Calculated properties

Within r²SCAN+rVV10, the etch step (*Si)SiBr3 + HCl(g) → *SiH + SiBr3Cl(g) (HCl breaking the last Si-Si back bond) on H-terminated Si(111) (one H per surface Si atom) (supercell cross-section 1.15 nm²) is found to have a final-state length of the newly formed Si–H bond of 1.50 Å.